When the point defect $\mathrm{Li_{Ga}}$ in wurtzite GaN (P6$_{3}$mc) (charge -2, C3v symmetry, local vibrational mode: the highest of 7, mostly of atoms other than the defect's Li, 2-fold degenerate) is calculated with HSE06 at r2SCAN's lattice (remark: may lie within the host's longitudinal optical band), the harmonic wavenumber is 764 cm-1.

When the $\mathrm{Ga_{Al}}$–$\mathrm{C_{O}}$ complex in α-Al$_{2}$O$_{3}$ (R-3c) (charge +3, C1 symmetry, local vibrational mode: the highest of 2) is calculated with PBEsol at r2SCAN's lattice (remark: its lab check passed, but had no case like this), the harmonic wavenumber is 1048 cm-1.